DFT results

[DFT-PBEsol] Na2CaPbCl6 [R3], Br dopant on a Cl site (Br_{Cl}) (site 2 of 2), 1 in 18: substitution energy = 0.4 eV
[DFT-PBEsol] BeHg3Te4 [I-42m] (remark: doubtful: the gap is so narrow that the bands may be crossed or inverted): calculated band gap = 0.1 eV
[hybrid DFT (HSE06)] ordered Sn0.2Ge0.8S0.2Se0.8 [R3m], (11-20)-oriented surface, 5.9 Å film: surface energy = 0.3 J/m²
[GAM] Mn4FeNi5 [C2/m], (110)-oriented surface, 7.7 Å film: calculated band gap = 0.0 eV
[DFT (r2SCAN)] rock-salt yttrium(III) phosphide: lattice constant a = 5.681 Å [experimental value: a = 5.661 Å (NaCl type)]
[SevenNet-l3i5 (machine-learned potential)] BSi2P [I-42d], (110)-oriented surface, 15.8 Å film: surface energy = 1.3 J/m²
[DFT (r2SCAN)] ordered Hf0.2Zr0.6Ti0.2N [I4mm], S dopant on a N site (S_{N}) (next to 4 Hf and 2 Zr), 1 in 25: density of states within about 0.4 eV of the Fermi level = 0.368 states/eV per atom
[DFT (r2SCAN)] niobium hemicarbide (Nb2C) [Pnma], Pb dopant on a Nb site (Pb_{Nb}) (site 2 of 2), 1 in 16: density of states within about 0.4 eV of the Fermi level = 0.397 states/eV per atom
[PET-OMat-S (machine-learned potential)] SrCa8Pd6 [R-3]: volume = 27 Å³ per atom
[DFT (r2SCAN)] Fr3CsH4O4 [P1]: energy of formation = -1.4 eV per atom
[DFT (LDA)] BiGaO3 [Pmc2_1], Sn dopant on a Bi site (Sn_{Bi}), 1 in 6 (remark: doubtful: it includes the strain energy of another functional's geometry): substitution energy = 0.4 eV
[DFT (r2SCAN)] half-Heusler TaIrGe, Ru dopant on an Ir site (Ru_{Ir}), 1 in 8: lattice constant a = 5.980 Å, mean distance from the doped site to its 8 nearest neighbours = 2.566 Å, change in volume per atom = -0.167 %
[DFT-PBEsol] TaAs2 [I4/mmm], (101) surface, 9.5 Å film: work function = 4.8 eV
[DFT-PBEsol] Sc2Ir3Sn2 [R3m], neutral Sc on the Sn site (Sc_{Sn}) (7-fold site), 28-atom cell: density of states within about 0.4 eV of the Fermi level = 0.450 states/eV per atom
[HSE12] ordered AlAs0.8Sb0.2 [Cm], neutral Al monovacancy (V_{Al}) (site 5 of 5), 50-atom cell: largest spin moment on one atom = 0.433 μB
[DFT-PBEsol] TaNb2Mn3 [P4/mmm], (110) surface, 6.4 Å film: net moment = 0.4 μB per atom